Calculated properties

formula & system & theory & remark & Cl 2p3/2 core ionization energy (relative to the vacuum level of the surface with no adsorbate, calibrated using one experimental peak) [eV] \\
\hline
hydroxyl-covered monoclinic ZrO2(-111) with a bridging OH density of 4.5 × 10¹⁴ cm⁻² & Cl atom (in ClP; bonded to P; accepting an H bond from O) of reacted PCl3 (split into ClP (on O) and 2 × Cl (on Zr)), coverage 0.75 per nm² & PBEsol ΔSCF on r2SCAN+rVV10 geometries & its lab check passed, but had no case like this; other products may be lower & 203.44 \\
AlN(10-10) slab with each top Al terminated by a single NH2 and each top N by a single H & Cl atom (bonded to Mo; Cl-Mo 2.54 Å) of intact adsorbed MoO2Cl2, coverage 1.08 per nm² & r2SCAN ΔSCF on r2SCAN+rVV10 geometries & its lab check passed, but had no case like this & 202.04 \\